compound, space group, system, method, remark, formation energy [eV/atom]
YCl, R-3m, -, r2SCAN+rVV10, doubtful: it includes the strain energy of another functional's geometry, -1.8
Ti2ZrCN2, P3m1, -, GGA-PBEsol, -, -1.6
PtPdGe2, Pmn2_1, -, MACE-MPA-0 (machine-learned potential), -, -0.5
Zn5S2Se2Te, R3m, -, GGA-PBEsol, -, -0.6
MoIr3, Pm-3m, -, GGA-PBE, doubtful: it includes the strain energy of another functional's geometry, -0.3
ordered Ge0.5Si2.5N4, Pm, -, PET-OMat-S (machine-learned potential), -, -1.0
Ta2ZrN3, P-62m, -, optB88-vdW, doubtful: it includes the strain energy of another functional's geometry, -1.6
HfSiC2, R3m, -, r²SCAN, -, -0.2
Hf2VC3, Immm, -, GGA-PBE, doubtful: it includes the strain energy of another functional's geometry, -0.7
PtPb4, Ccce, -, MACE-MPA-0 (machine-learned potential), -, -0.1
ordered Bi2Se0.5S2.5, Pm, -, SevenNet-l3i5+D3(BJ) (machine-learned potential), -, -0.5
ordered Hf0.5Zr0.5SSe, Cm, "two-dimensional crystal, thickness 1 layer", DFT-LDA, doubtful: it includes the strain energy of another functional's geometry, -1.5
ZnGeSb2, P-4m2, "two-dimensional crystal, thickness 1 layer", rev-vdW-DF2, -, 0.3
ScTi3N4, Pm-3m, -, SevenNet-0 (machine-learned potential), -, -1.8
ordered Ta0.5Nb0.5N, P-3m1, -, WC, doubtful: it includes the strain energy of another functional's geometry, -1.4
HfTaSe4, P2/m, -, PET-OMat-S (machine-learned potential), doubtful: it includes the strain energy of another functional's geometry, -1.0
SnCuO2, P4mm, -, r2SCAN+D3(BJ), -, -0.9
ordered Zr0.5Ti0.5Se0.5S1.5, Amm2, -, GGA-PBEsol, -, -1.3
TiSnO4, I4_1/a, -, WC, -, -2.3
Zn2GeP2Cl2, C2, -, PBEsol+D3(BJ), doubtful: it includes the strain energy of another functional's geometry, -0.3
ordered In0.5Al0.5P0.5As0.5, R3m, -, GGA-PBE, doubtful: it includes the strain energy of another functional's geometry, -0.3
Mo3Te4Se2, -, two-dimensional crystal, GGA-PBE, -, -0.4
ordered GaAs0.8Sb0.2, Imm2, -, PET-OMat-S (machine-learned potential), -, -0.3
ordered ZrS0.5SeTe0.5, Pm, "two-dimensional crystal, thickness 1 layer", MACE-MPA-0 (machine-learned potential), doubtful: it includes the strain energy of another functional's geometry, -1.3